First-principles data

HSE (33% exact exchange) with PBEsol spin-orbit shift run on AlSb (dopant: Zn, doping density: 10^18.7/cm³, growth: 700 °C at anion share 0.9) finished: acceptor level = 0.0337 eV
r2SCAN+rVV10 run on I2Lu2Si (R-3m) finished: density = 6.83 g/cm³, energy above competing phases = -29 meV/atom, cohesive energy = 4.59 eV/atom